Simulation summary

## interstitial O defect in the near-interface region of an amorphous SiO2/monolayer MoS2 stack, 0.2 Å into the monolayer MoS2 from interface 1, bonded to 1 S at charge 0, bonded to 1 S at charge -2
HISS results
remark: one site in one model; shallow levels aren't counted
charge state stable throughout the bandgap of single-layer MoS2: 0.00 e

## O dangling bond (backed by one Al) with added H near the interface of amorphous Al2O3 on monolayer MoS2, z = 0.3 Å into amorphous Al2O3, with z = 0 at interface 2
HISS results
remark: one site in one model; shallow levels aren't counted; a lower structure may be missing; a form with H as a separate proton is probably lower
charge state stable throughout the bandgap of single-layer MoS2: 0.00 e